compound & case & method & remark & lg(r/s⁻¹) per vacant site for reaction from the gas phase at 100 °C and 1 Torr & lg(r/s⁻¹) per vacant site for reaction from the gas phase at 200 °C and 1 Torr & lg(r/s⁻¹) per vacant site for reaction from the gas phase at 300 °C and 1 Torr & lg(r/s⁻¹) per vacant site for reaction from the gas phase at 400 °C and 1 Torr & log10 of the rate constant (s⁻¹) for reaction from the adsorbed state at 100 °C & log10 of the rate constant (s⁻¹) for reaction from the adsorbed state at 200 °C \\
\hline
α-cristobalite SiO2(101) with 4.9 single silanols per nm² & reaction O-AlMe2* + H2O2 → O-AlMe(OOH)* + CH4 (co-reactant's ligand exchange; following O-H* + AlMe3 → O-AlMe2* + CH4; the grafted Al is bonded to one O and one OH of the surface), 1.63 nm² cell & transition-state theory on RPBE//r2SCAN+rVV10 & r2SCAN+rVV10 missed its lab check on barriers & -3.1 & -2.1 & -1.5 & -1.0 & 4.0 & 5.8 \\